DFT results

rhombohedral KLiNb2S6 [#146]
functional: r2SCAN
average volume per atom: 26 Å³ per atom

trigonal Sn3S3Se2Te [#156]
functional: r2SCAN+D3(BJ)
average volume per atom: 26 Å³ per atom